First-principles data

* amorphous 5:1:3 indium-gallium-zinc oxide, O atom (bonded to 2 Ga and 1 Zn; 2.83 Å from the defect) at an O vacancy holding two H (charge 0; as two H on metals; the missing O was bonded to 3 In and 1 Ga; nearest metals Ga at 1.9 Å, In at 2.3 Å, In at 2.3 Å, In at 2.4 Å and In at 3.5 Å): HSE06 on r²SCAN geometries (remark: such values missed their lab check; a learned potential made the glass) C_Q(¹⁷O) 5.08 MHz
* clean (110) surface of tungsten, surface W atom (bonded to H and 10 W, and to P of the adsorbate; level with the adsorbate-free surface's top heavy atom; one of 2 alike) beside reacted PH3 (split into HP (on W) and 2 × H (on W)), coverage 0.88 per nm²: RPBE ΔSCF on r²SCAN+rVV10 geometries (remark: its lab check passed, but had no case like this; other products may be lower) binding energy of the W 4f7/2 photoemission line (zero at the Fermi level, calibrated using one measured line) 31.22 eV, W 4f7/2 BE shift from the substrate signal -0.17 eV
* amorphous indium zinc oxide (In:Zn = 1:3 in atomic ratio) with interstitial fluorine, charge -1, as a fluoride ion, with F bonded to Zn at 2.09 Å, Zn at 2.10 Å, Zn at 2.21 Å: r2SCAN (remark: a learned potential made the glass) harmonic wavenumber of the highest localised defect vibration (host immobilised) 320 cm⁻¹, Bader charge on that F atom -0.81 e
* Mo(acac)2(ad) + O(ad) → Mo(CH3C(O)CHC(CH2)O)(acac)(ad) + OH(ad) on the (321) face of molybdenum, acac: acetylacetonate: harmonic transition-state theory on rev-vdW-DF2 (remark: this method missed its lab check on barriers) log10 k_fwd (s⁻¹ per site, unit coverages) at 200 °C 3.2, log10 k_fwd (s⁻¹ per site, unit coverages) at 300 °C 4.8, log10 k_fwd (s⁻¹ per site, unit coverages) at 400 °C 6.0, log10 of the backward rate constant in site⁻¹ s⁻¹ at 300 °C and unit coverages 4.3
* nickel monosilicide in Pnma, #62: RPBE + defect scattering theory (remark: not checked against measurements; this defect holds the excess only above a site fraction of about 5e-03 at 400 °C) Δρ0 per at.% excess Si, Si_Ni antisite-compensated, dilute limit 21.8 μΩ-cm
* the transition state in the aqueous cleavage of the Ge-H bond of Ge(GeH3)3-H (a cluster model of germanium) by F⁻, 3 further explicit waters, etchant at 1 mol/L, direct path with no adduct; at this point: Ge-F forms, Ge-H breaks and H transfer: ωB97M-V/SMD//B3LYP-D4 Wiberg bond index (WBI) for the Ge-H bond to the departing group 0.20, central Ge atomic charge (IAO) 0.41 e, net atomic charge of the leaving H from IAO population analysis -0.25 e, Wiberg bond index of the forming Ge–F bond 0.44
* aluminium nitride, Be–vacancy complex (Be_Al–v_Al), net spin 1 μB at charge +1 and 0 μB at charge 0, in a metastable form at charge 0: HSE06 + one-dimensional multiphonon theory (remark: the same atoms are lower as another defect; depends on where the coupling is taken; such values missed their lab check badly, and real capture can be far faster) hole capture cross-section σp at 300 K via direct multiphonon emission, defect charge q = 0 before capture 1.7e-18 cm², hole capture cross-section σp at 150 K via direct multiphonon emission, defect charge q = 0 before capture 1.9e-18 cm², hole capture cross-section σp at 450 K via direct multiphonon emission, defect charge q = 0 before capture 2e-18 cm², nonradiative hole capture coefficient at 300 K, direct multiphonon emission, for a centre initially in charge state 0 1.5e-11 cm³/s, thermal activation energy of σp near 300 K, hole capture by the defect in charge state 0 0.00 eV
* SiHF adsorbed on the Co/Si-terminated CoSi(100) surface: optB88-vdW//rev-vdW-DF2 (remark: the same calculation in rev-vdW-DF2 missed its lab check) formation energy referenced to gas-phase HF, SiH4 and H2 -1.82 eV
* Si2N2O glass, one N2 molecule, at one cell's bottleneck, in a ring of 8 Si, 6 N and 2 O atoms, centred 1.54 Å from the nearest atom of the undisturbed glass, closest contact N to O 2.27 Å: PBE0-D3(BJ) on r²SCAN+rVV10 geometries (remark: not checked against measurements; a learned potential made the glass; for the intact gas, which may also react with the glass) permeation barrier (highest point on the lowest-barrier path through the glass, relative to the free gas) 4.44 eV, diffusion energy barrier ΔE_diff (top of the easiest pathway through the glass, with the lowest-energy site as zero) 3.86 eV
* elemental silicon, Ga–In complex (Ga_Si–In_Si), charge -1, spin 1/2, about C3v symmetry, nucleus: In with 3 Si at 2.52 Å and 1 Ga at 2.68 Å, part of the defect, 2.68 Å from the atom with the most spin: HSE06 (remark: the isotropic part lacks core polarization) smallest-magnitude principal value of the ¹¹⁵In hyperfine tensor -21.9 MHz, principal ¹¹⁵In hyperfine coupling constant of intermediate magnitude -21.9 MHz, ¹¹⁵In HFC tensor principal value of greatest magnitude 374 MHz
* reduced-density amorphous InGaZnO4 (ρ = 5.24 g cm⁻³), In atom (bonded to 5 O at 2.01 to 2.48 Å), defect-free, quenched sample 6: r2SCAN (remark: such values missed their lab check, which had only other elements; a learned potential made the glass) ¹¹⁵In C_Q 385 MHz, quadrupolar asymmetry parameter ηQ 0.83
* monoclinic hafnium(IV) oxide, Al incorporated on the Hf sublattice, net spin 1 μB at charge 0 and 0 μB at charge -1: HISS (remark: the same atoms are lower as another defect) generalized coordinate change ΔQ, charge states 0/-1 3.60 amu^½ Å, maximum atomic displacement between charge states 0 and -1 0.26 Å